Simulation summary

With PBE linear response, Monte Carlo, we obtain for CoRh2Zn (P4/mmm) (transition: Curie) a Curie point from linear-response theory of 471 K. With r²SCAN linear response, Monte Carlo, we obtain for Fe4NiP (P3m1) (transition: Curie) a Curie point from linear-response theory of 1244 K.